GGA-PBEsol predicts that the barium lanthanum tantalum oxide Ba₂LaTaO₆ [R3̄] (+1% biaxial strain in the (0001) plane) has an energy relative to the unstrained cell of 2.168 meV/atom and a mean in-plane stress, positive in tension of 2.276 GPa.
MACE-MPA-0 (machine-learned potential) gives TaNbW₂ intermetallic [P2/m] (-2% biaxial strain in the (001) plane) an energy relative to the unstrained cell of 14.70 meV/atom and a mean in-plane stress, positive in tension of -7.154 GPa.
PET-OMAD-S (machine-learned potential) gives the nickel tin arsenide NiSnAs₂ [R3m] (-2% uniaxial strain along [11-20]) an energy relative to the unstrained cell of 1.281 meV/atom and a uniaxial stress, positive in tension of -0.929 GPa.
SevenNet-l3i5 (machine-learned potential) gives Ge₃Si₅ [Amm2] (-0.8% uniaxial strain along [010]) an energy relative to the unstrained cell of 0.489 meV/atom and a uniaxial stress, positive in tension of -0.907 GPa.
rigid-ion Morse (force field) predicts that the barium titanium tin oxide Ba₂TiSnO₆ [Pmm2] (-0.5% biaxial strain in the (010) plane) (remark: doubtful) has an energy relative to the unstrained cell of 0.544 meV/atom and a mean in-plane stress, positive in tension of -1.303 GPa.
GGA-PBEsol gives the ruthenium gold aluminum boride Ru₃AuAlB₇ [Pm] (+1% biaxial strain in the (001) plane) (remark: doubtful) an energy relative to the unstrained cell of 1.992 meV/atom.
CHGNet 0.3.0 (machine-learned potential) gives the strontium calcium vanadium oxide SrCaVO₄ [I4mm] (+1.5% shear strain between [110] and [001]) an energy relative to the unstrained cell of 0.382 meV/atom and a shear stress of 0.654 GPa.
MACE-MPA-0+D3(BJ) (machine-learned potential) gives Zn₂NBr [Pnma] (-2.4% biaxial strain in the (100) plane) an energy relative to the unstrained cell of 5.897 meV/atom and a mean in-plane stress, positive in tension of -2.235 GPa.
PBE+D3 gives thortveitite-type In₂Si₂O₇ (+2.4% uniaxial strain along [100], other dimensions held) an energy relative to the unstrained cell of 5.549 meV/atom and a uniaxial stress, positive in tension of 5.765 GPa.
GGA-PBEsol predicts that rock-salt CsCl [Fm3̄m] (-1% biaxial strain in the (001) plane) has an energy relative to the unstrained cell of 1.206 meV/atom and a mean in-plane stress, positive in tension of -0.411 GPa.
PET-OMat-S (machine-learned potential) predicts that In₂Ga₂P₃As [R3m] (+3% uniaxial strain along [0001]) has an energy relative to the unstrained cell of 7.575 meV/atom and a uniaxial stress, positive in tension of 3.300 GPa.
PET-OMat-S (machine-learned potential) predicts that Li2TaNbO6 [R3] (+2.25% biaxial strain in the (0001) plane, other dimensions held) has an energy relative to the unstrained cell of 8.026 meV/atom and a mean in-plane stress, positive in tension of 4.813 GPa.